First-principles data

BaSrC$_{2}$O$_{6}$ in Pm / DFT-r2SCAN / mean Ba–neighbor distance (12 nearest neighbors): 2.868 angstrom / mean Sr–neighbor distance (12 nearest neighbors): 2.800 angstrom